Computed values

LDA on r²SCAN+rVV10 geometries predicts that a free-standing (10-10) film of 6 cation layers cut from wurtzite (P63mc) ZnO (2×1 cell, bare, doped with 1 Ga for Zn and 1 N for O per 34 Å² cell, dopants in the second cation layer) (remark: not checked against measurements) has a solution energy (taking up β-Ga2O3 and NH3 and giving off wurtzite ZnO and H2O) of 1.310 eV per Ga and a vacuum-level offset of the doped film minus that of the undoped film (dopant-side face relative to the opposite face) of -0.14 eV.